Computed values

Crystal, Space group, System, Theory, Result
YNi2Si2, I4/mmm, -, LDA, density of electronic states g(E) within roughly 0.2 eV on either side of the Fermi level 0.618 states/eV per atom
Ti2Nb2CN3, Imm2, -, rSCAN, density of electronic states g(E) within roughly 0.2 eV on either side of the Fermi level 0.393 states/eV per atom
In3Al3Sb2As4, P3m1, "under biaxial strain of -3% in the (11-20) plane, other dimensions fixed", HSE06, lowest zone-center optical phonon frequency (negative if imaginary) 29.38 cm⁻¹
zinc-blende CdSe, F-43m, -1.5% uniaxial strain along [110], PBEsol, lowest zone-center optical phonon frequency (negative if imaginary) 167.0 cm⁻¹